Q: What does GGA-PBEsol give for anatase TiO$_2$:Sn (1 Sn_Ti per 8 f.u.) (film with 0% biaxial strain in the (101) plane, P$\bar{4}$2m symmetry, ideal anatase crystal frame, single-domain state at constant strain and 0 K) (remark: the same calculation in r2SCAN+rVV10 missed its lab check)?
A: The mean static permittivity is 49.3, the static permittivity normal to the film is 56.7, the static permittivity along a is 61.5, the static permittivity along b is 61.4 and the static permittivity along c is 24.9.

Q: What does DFT-LDA give for perovskite BaTiO3 with 5 Hf for Ti in 8 formula units (one quasi-random cell, stress-free, space group Pm, pseudocubic axes a ≤ b ≤ c, single domain at 0 K and fixed strain) (remark: the same calculation in r2SCAN+rVV10 missed its lab check; the cell is polar, so this may be a frozen ferroelectric's response)?
A: The mean static permittivity is 54.9, the static permittivity along a is 67.0, the static permittivity along b is 48.7 and the static permittivity along c is 49.0.

Q: What does r2SCAN meta-GGA give for gadolinium- and scandium-doped Pca2_1 ZrO$_2$ with the two dopants on 3.12% and 3.12% of the cation sites respectively and 1.56% of the O sites vacant for charge compensation (fully relaxed, single Zr$_{30}$GdScO$_{63}$ SQS)?
A: The mean static permittivity (at fixed strain) is 25.7, the static permittivity along the long axis a (at fixed strain) is 21.6, the static permittivity along b (at fixed strain) is 27.4 and the static permittivity along the polar axis c (at fixed strain) is 28.2.

Task: estimate the r2SCAN+rVV10 result for HfO$_2$:Al (monoclinic P21/c, Al = 12.5% of cations, compensating V_O = 3.12% of O sites, adjacent cation planes ⊥ polar-phase b filled sequentially with Al) (variable-cell relaxation to zero stress, Hf$_{28}$Al$_4$O$_{62}$ supercell).
Answer: mean static permittivity (at fixed strain) 16.5, lowest principal static permittivity (at fixed strain) 14.2, middle principal static permittivity (at fixed strain) 16.9 and highest principal static permittivity (at fixed strain) 18.3

Q: What does GGA-PBEsol give for tetragonal (P42/nmc) ZrO$_2$:Ag with Ag at a cation-site fraction of 6.25% and compensating V_O at an O-site fraction of 4.69% (fully relaxed, single Zr$_{30}$Ag$_2$O$_{61}$ SQS) (remark: the same calculation in r2SCAN+rVV10 missed its lab check; functionals disagree widely)?
A: The mean static permittivity (at fixed strain) is 66.0, the lowest principal static permittivity (at fixed strain) is 23.2, the middle principal static permittivity (at fixed strain) is 51.4 and the highest principal static permittivity (at fixed strain) is 123.4.

Q: What does DFT-LDA give for a superlattice of alternating (111) layers of perovskite SrTiO$_3$ and LaAlO$_3$ (3 and 1 cation planes in turn, stress-free, space group P1, pseudocubic axes a ≤ b ≤ c, single domain at 0 K and fixed strain) (remark: the same calculation in r2SCAN+rVV10 missed its lab check; a very soft mode makes the permittivity uncertain normal to the layers; the cell is polar, so this may be a frozen ferroelectric's response; omits the quantum motion that keeps real SrTiO3 non-polar)?
A: The mean static permittivity is 61.7, the static permittivity normal to the layers is 64.6, the static permittivity along a is 57.9, the static permittivity along b is 70.8 and the static permittivity along c is 56.6.

Q: What does DFT-LDA give for monoclinic (P21/c) HfO2 with Ti on 6.25% of the cation sites (clamped to the polar phase's (001) plane at -3% biaxial strain, in its own lowest orientation, one quasi-random Hf30Ti2O64 cell) (remark: not checked against measurements)?
A: The mean static permittivity (at fixed strain) is 17.4, the static permittivity normal to the film (at fixed strain, with its long axis along the film's normal and its twofold axis in the film's plane) is 14.7, the mean optical permittivity is 5.19, the lowest principal static permittivity (at fixed strain) is 14.4, the middle principal static permittivity (at fixed strain) is 18.3 and the highest principal static permittivity (at fixed strain) is 19.5.

Q: What does r2SCAN+rVV10 with PBEsol's Born charges and ε∞ give for (Gd + Ta)-doped rutile TiO$_2$ (8-f.u. cell, Ti sites substituted with 1 Gd and 1 Ta) (lowest-energy arrangement identified, unstressed, P1, a ≤ b in the ideal rutile setting, single-domain constant-strain response at 0 K) (remark: this method missed its lab check; the cell is polar, so this may be a frozen ferroelectric's response; undoped rutile TiO2 comes out much too soft)?
A: The mean static permittivity is 101, the static permittivity along a is 91.5, the static permittivity along b is 118 and the static permittivity along c is 92.7.

Q: What does GGA-PBEsol give for the perovskite compound CaZrO$_3$ (-1% biaxially strained (001) film, P21/m structure, pseudo-cubic axes a ≤ b, single-domain fixed-strain response at 0 K) (remark: not checked against measurements)?
A: The mean static permittivity is 37.8, the static permittivity normal to the film is 35.9, the static permittivity along a is 27.7, the static permittivity along b is 49.8 and the static permittivity along c is 35.9.

Task: estimate the GGA-PBEsol result for TiO$_2$ with a rutile-type crystal structure ((110) film strained 25% of the way to the lattice of SnO2, space group Ima2, the ideal rutile cell's axes a ≤ b, single domain at 0 K and fixed strain) (remark: the same calculation in r2SCAN+rVV10 missed its lab check; functionals disagree on whether it's polar; the cell is polar, so this may be a frozen ferroelectric's response; undoped rutile TiO2 comes out much too soft).
Answer: mean static permittivity 368, static permittivity normal to the film 123, static permittivity along a 184, static permittivity along b 184 and static permittivity along c 740

Task: estimate the DFT-LDA result for layer-ordered Ce-doped m-HfO$_2$ (P21/c, 12.5% of cations, consecutive cation planes filled in turn normal to the polar phase's a direction) (variable-cell relaxation to zero stress, Hf$_{28}$Ce$_4$O$_{64}$ supercell).
Answer: mean static permittivity (at fixed strain) 19.2, lowest principal static permittivity (at fixed strain) 15.9, middle principal static permittivity (at fixed strain) 19.7 and highest principal static permittivity (at fixed strain) 21.9

Task: estimate the r2SCAN+rVV10 with PBEsol's Born charges and ε∞ result for rutile-structured TiO$_2$ with 1 magnesium substituted for titanium and 2 interstitially incorporated hydrogen per 16 formula units (lowest arrangement found, stress-free, space group P-1, the ideal rutile cell's axes a ≤ b, single domain at 0 K and fixed strain) (remark: this method missed its lab check; the rutile cell can't hold a distortion that may lower it; functionals disagree over twofold along one direction; functionals disagree on whether it's polar; undoped rutile TiO2 comes out much too soft).
Answer: mean static permittivity 194, static permittivity along a 111, static permittivity along b 136 and static permittivity along c 333

Task: estimate the GGA-PBEsol result for tin-doped tetragonal HfO$_2$ (P42/nmc) with 6.25% of cation sites taken by Sn and 3.12% of O sites empty without charge compensation (fully relaxed, single Hf$_{30}$Sn$_2$O$_{62}$ SQS) (remark: the same calculation in r2SCAN+rVV10 missed its lab check; the tetragonal cell is distorted, and is tetragonal only on average; the cell is held, and may deform if free).
Answer: mean static permittivity (at fixed strain) 44.6, lowest principal static permittivity (at fixed strain) 21.9, middle principal static permittivity (at fixed strain) 52.3 and highest principal static permittivity (at fixed strain) 59.6

Task: estimate the HSE06 hybrid DFT result for tetragonal (P42/nmc) Hf0.5Zr0.5O2 with Sn on 6.25% of the cation sites and uncompensated vacancies on 1.56% of the O sites (stress-free, one quasi-random Hf15Zr15Sn2O63 cell) (remark: the same calculation in r2SCAN+rVV10 missed its lab check; the tetragonal cell is distorted, and is tetragonal only on average).
Answer: mean static permittivity (at fixed strain) 51.9, lowest principal static permittivity (at fixed strain) 18.9, middle principal static permittivity (at fixed strain) 50.3 and highest principal static permittivity (at fixed strain) 86.3

Task: estimate the HSE06 hybrid DFT result for monoclinic (P21/c) Hf0.5Zr0.5O2 with Y on 18.8% of the cation sites and compensating vacancies on 4.69% of the O sites (stress-free, one quasi-random Hf13Zr13Y6O61 cell).
Answer: mean static permittivity (at fixed strain) 17.3, lowest principal static permittivity (at fixed strain) 15.5, middle principal static permittivity (at fixed strain) 17.8 and highest principal static permittivity (at fixed strain) 18.7

Q: What does GGA-PBEsol give for Sc/H co-substituted tetragonal HfO$_2$ of space group P42/nmc, with Sc on 3.12% of cation sites and H on 1.56% of anion sites (fully relaxed, single Hf$_{31}$ScO$_{63}$H SQS) (remark: the same calculation in r2SCAN+rVV10 missed its lab check; functionals disagree widely)?
A: The mean static permittivity (at fixed strain) is 83.1, the lowest principal static permittivity (at fixed strain) is 18.3, the middle principal static permittivity (at fixed strain) is 113.5 and the highest principal static permittivity (at fixed strain) is 117.6.